First-principles data

r2SCAN+rVV10 predicts that rutile-phase TiO$_2$ containing 1 Y and 1 Sb in place of Ti atoms per 16 formula units (stress-free Cm structure, most stable atomic arrangement found, ideal rutile cell setting (a ≤ b)) (remark: this method missed its lab check; the rutile cell can't hold a distortion that may lower it; functionals disagree on how polar it is; the cell is polar, so this may be a frozen ferroelectric's response; undoped rutile TiO2 comes out much too soft) has a soft-mode frequency (E ∥ a) of 27 cm⁻¹, an ω$_{soft}$ (E ∥ b) of 27 cm⁻¹, a soft-mode frequency along the c axis of 58 cm⁻¹, a soft-mode fraction of the ionic dielectric tensor component ε$_{ion}$,aa of 0.64, a fraction of the b-axis ionic permittivity due to the soft mode of 0.64 and a c-axis soft-mode contribution normalized to the c-axis ionic dielectric constant of 0.18.

collision-limit rate theory on r2SCAN-D4//ωB97X-D3(BJ) gives the gas-phase reaction Al(NH$_2$)Cl$_2$ + NH$_3$ → Al(NH$_2$)$_2$Cl + HCl (remark: the same calculation in ωB97M-V missed its lab check on rates; no saddle was found, and the real rate may be far lower; the pair may be trapped as a complex) a log10 rate constant (upper bound, cm3 molecule-1 s-1, 100 °C, high-P limit) of -18.9, a log10 rate constant (upper bound, cm3 molecule-1 s-1, 200 °C, high-P limit) of -16.8, a log10 rate constant (upper bound, cm3 molecule-1 s-1, 300 °C, high-P limit) of -15.4 and a log10 rate constant (upper bound, cm3 molecule-1 s-1, 400 °C, high-P limit) of -14.4.